First-principles data

r2SCAN+rVV10 gives a shorted capacitor of tetragonal (P4mm) BaTiO3 (001) on SrO-ended SrRuO3(001) and under Al(001) (17 cation planes thick, ending in TiO2, cubic perovskite SrRuO3 and fcc Al strained to fit the film, abrupt single-domain model, polarized away from the top interface, reached by spontaneous reversal from the opposite polarity) (remark: not checked against measurements) a mean cation–anion relative polar displacement along the plane normal in the bulk of 0.14 Å.
r2SCAN+rVV10 predicts that a w-Al$_{0.67}$Sc$_{0.33}$N(0001) capacitor (Pt(111) electrodes, shorted, V = 0) (8 cation planes thick, ordered alloy (minority cations in zigzag chains), epitaxially strained fcc Pt, ideally abrupt interfaces, single polar domain, Nb as the top electrode's first atomic plane, P down, away from the top interface) (remark: not checked against measurements) has a mean cation–anion relative polar displacement along the plane normal in the bulk of 0.50 Å.